DFT results

| Compound | Symmetry | System | Functional | Remark | Surface energy γ [J/m2] |
|---|---|---|---|---|---|
| In$_5$NiRh$_4$ | P4/mmm, tetragonal | (110) face, 8.8 Å film | r²SCAN | - | 1.2 |
| Al$_2$ZnAu$_2$ | Pmmn, orthorhombic | (100) face, 10.7 Å film | LDA | doubtful: it includes the strain energy of another functional's geometry | 1.2 |
| half-Heusler PdMgSb | - | (110) face, 15.5 Å film | r²SCAN | - | 0.9 |
| Hf$_3$Co$_2$Si$_4$ | C2/m, monoclinic | (110) face, 14.2 Å film | WC | doubtful: it includes the strain energy of another functional's geometry | 2.2 |
| PtMoTi$_3$ | Cmcm, orthorhombic | (010) face, 7.9 Å film | PBEsol | - | 2.3 |
| Ag$_2$SrGeS$_4$ | Pmn2$_1$, orthorhombic | (110) face, 10.6 Å film | r²SCAN | - | 0.3 |
| Ti6ZnTe2 | P-62m | (10-10) surface, 18.3 Å film | PBEsol | - | 1.5 |
| Rh$_2$ScSi | I4/mmm, tetragonal | (100) face, 8.2 Å film | optB88-vdW | doubtful: it includes the strain energy of another functional's geometry | 1.7 |
| Co$_2$Mn | Cmcm, orthorhombic | (001) face, 3.9 Å film | MEAM (force field) | - | 1.7 |
| GaHf$_6$P$_2$ | P-62m, hexagonal | (10-10) face, 12.3 Å film | r²SCAN | - | 1.9 |
| BeCsF$_3$ | P2$_1$2$_1$2$_1$, orthorhombic | (001) face, 12.9 Å film | PBEsol | - | 0.1 |
| CuPd$_2$Pt | Cmcm, orthorhombic | (001) face, 9.6 Å film | r²SCAN+D3(BJ) | - | 2.3 |
| double perovskite Ba$_2$NaO$_6$I | - | (110) face, 5.9 Å film | HSE06 | - | 0.8 |
| Y2Pt6Al | C2/m | (001) surface, 6.0 Å film | r²SCAN | - | 0.9 |
| TaMo2 | P4/mmm | (110) surface, 4.5 Å film | r²SCAN | - | 3.0 |
| Sr3Mg2Au3Sn | Amm2 | (010) surface, 13.5 Å film | WC | doubtful: it includes the strain energy of another functional's geometry | 1.1 |
| Rh$_8$Cr | I4/mmm, tetragonal | (100) face, 8.0 Å film | mBEEF | doubtful: it includes the strain energy of another functional's geometry | 2.4 |
| BiSn$_2$Cu$_3$ | P6$_3$/mmc, hexagonal | (10-10) face, 3.6 Å film | r²SCAN | - | 0.5 |
| Al$_3$Pt$_2$Rh | P4/mmm, tetragonal | (110) face, 10.3 Å film | PBEsol | - | 1.5 |
| Pd$_8$Fe$_2$Sb | C2/m, monoclinic | (100) face, 6.7 Å film | r²SCAN | - | 1.9 |
| MoNb$_2$Ti$_4$ | P-1, triclinic | (001) face, 6.0 Å film | PET-OMAD-S (machine-learned potential) | - | 2.0 |
| Ga$_2$PdSr | R-3m, rhombohedral | (11-20) face, 4.3 Å film | PBEsol | - | 1.0 |
| Zn5SSe2Te2 | I-4m2 | (100) surface, 8.2 Å film | PBEsol | - | 0.4 |
| CaGeSeO$_6$ | P312, trigonal | (11-20) face, 9.8 Å film | r²SCAN+D3(BJ) | - | 1.3 |